Calculated properties

Q: What does PBEsol on HSE06 geometries give for a Co interstitial (Co(i)) in α-Al2O3 (R-3c, #167) (charge +1, spin 1, about S6 symmetry, nucleus: Co with 6 O at 2.05 Å and 2 Al at 2.18 Å, part of the defect and with the most spin) (remark: transition-metal guests' couplings missed their lab check; the orbital term is left out, and may be large)?
A: The ⁵⁹Co Fermi contact coupling constant is -160 MHz and the axial hyperfine interaction constant b for Co-59 (A∥ = a + 2b) is -22.3 MHz.

Task: estimate the DD-PBE0 on HSE06 geometries result for Ti-site Co (CoTi) in tetragonal TiSrO3 (charge +1, spin 1, about C1 symmetry, nucleus: Co with 6 O at 1.75 to 1.99 Å, part of the defect and with the most spin) (remark: transition-metal guests' couplings missed their lab check; a lower, rearranged state exists; some of the distortion may be the host's own; the orbital term is left out, and may be large).
Answer: ⁵⁹Co Fermi contact coupling constant -92.6 MHz and axial hyperfine interaction constant b for Co-59 (A∥ = a + 2b) 65.9 MHz